Compound & Method & Remark & D(0 K) [eV] \\
\hline
gas-phase reaction MoO$_{2}$Br$_{2}$⁻ → MoO$_{2}$Br⁻ + Br & ωB97M-V//ωB97X-D3(BJ) & not checked against measurements; unsure, as CCSD(T) disagrees; a ground state's spin is unsure & 3.64 \\